{"formula": "conversion of surface-bound CH3CH(CH3)OH to surface-bound CH3CH(CH2)OH and one H adatom on Ru(0001) with acac preadsorbed at an areal density of 2.5 nm⁻²", "case": "1.59 nm² cell, acac: acetylacetonate", "xc": "RPBE//rev-vdW-DF2", "remark": "the clean surface's cell may differ in width", "transition-state destabilization relative to the clean surface, both energies referenced to the gas (positive = less stable) [eV]": 0.39}